Calculated properties

Cd3V2O8 (Cmce); hybrid DFT (HSE06); calculated bandgap: 4.27 eV
La2MgRuO6 (R-3); hybrid DFT (HSE06); calculated bandgap: 1.90 eV